Simulation summary

Task: estimate the r²SCAN result for an O atom (bonded to 1 In, 1 Ga and 2 Zn; 3.97 Å from the defect) at an O vacancy holding one H (charge -1; as H on metal; the missing O was bonded to 2 Ga and 1 Zn; nearest metals Zn at 1.6 Å, Ga at 1.8 Å, Ga at 1.9 Å, Zn at 3.2 Å and In at 3.3 Å) in amorphous InGaZnO4 (remark: such values missed their lab check; a learned potential made the glass; it may ionize in a larger cell; metals trap two of the electrons, and in HSE06 such forms are almost never as stable as charge +1).
Answer: quadrupole coupling C_Q of ¹⁷O 2.83 MHz and field-gradient asymmetry η 0.41